Computed values

PdNi3Co12 [P-6m2, #187]
functional: GGA-PBEsol
density of states within about 0.4 eV of the Fermi level: 1.014 states/eV per atom
spin polarisation near the Fermi level: -55.59 %
largest spin moment on one atom: 1.674 μB
energy of mixing from Co3Ni and Co3Pd in the P-6m2 structure: 0.171 meV/atom

Al6AuCuLa6Si4 [P-62m, #189]
functional: LDA
density of states within about 0.4 eV of the Fermi level: 0.456 states/eV per atom

TaWMoP3 [Pmm2]
functional: SOGGA
density of states within about 0.4 eV of the Fermi level: 0.370 states/eV per atom

Pt3Fe [P4/mmm, #123], Hf substituting for Fe (Hf_{Fe}), 1 in 8
functional: r²SCAN
density of states within about 0.4 eV of the Fermi level: 0.678 states/eV per atom
spin polarisation near the Fermi level: -2.18 %
net spin moment of the cell: 5.272 μB
largest spin moment on one atom: 3.644 μB

rock-salt CdSe, As substituting for Se (As_{Se}), 1 in 27
functional: GGA-PBEsol
density of states within about 0.4 eV of the Fermi level: 0.260 states/eV per atom

Sn2CuPd5 [Pbam, #55], neutral missing Pd atom (v_{Pd}) (site 2 of 3), 32-atom cell
functional: r²SCAN
density of states within about 0.4 eV of the Fermi level: 0.353 states/eV per atom

TiNi2Cu [P4/mmm], neutral Ni-on-Cu antisite, 32-atom cell
functional: GGA-PBEsol
density of states within about 0.4 eV of the Fermi level: 0.504 states/eV per atom

AlGaLa [P63/mmc, #194], In substituting for Al (In_{Al}), 1 in 8
functional: BEEF-vdW
density of states within about 0.4 eV of the Fermi level: 0.647 states/eV per atom

Rh2MgSi [P4/mmm, #123]
functional: GGA-PBEsol
density of states within about 0.4 eV of the Fermi level: 0.341 states/eV per atom

La3Ag2Al7 [R-3m], Cu substituting for Ag, 1 in 8
functional: r2SCAN+rVV10
density of states within about 0.4 eV of the Fermi level: 0.377 states/eV per atom

Hf5Ge3 [P63/mcm, #193], Sc substituting for Hf (Sc_{Hf}) (8-fold site), 1 in 20
functional: HSE
density of states within about 0.4 eV of the Fermi level: 0.368 states/eV per atom

cubic inverse perovskite SnBa3N, Ga substituting for Sn (Ga_{Sn}), 1 in 8
functional: LDA
density of states within about 0.4 eV of the Fermi level: 1.114 states/eV per atom

Sn3Pd4LaBa2 [C222, #21], Cs substituting for Ba (Cs_{Ba}), 1 in 6
functional: HSE
density of states within about 0.4 eV of the Fermi level: 0.470 states/eV per atom

RhCaGeSi2 [I4mm, #107], neutral missing Ge atom (v_{Ge}), 25-atom cell
functional: vdW-DF-cx
density of states within about 0.4 eV of the Fermi level: 0.415 states/eV per atom

Al2ZnLaSi [I4mm, #107], neutral La antisite on the Al site (La_{Al}), 25-atom cell
functional: BEEF-vdW
density of states within about 0.4 eV of the Fermi level: 0.493 states/eV per atom

LiMgPtSb [F-43m], neutral Mg-on-Li antisite, 32-atom cell
functional: r²SCAN
density of states within about 0.4 eV of the Fermi level: 0.207 states/eV per atom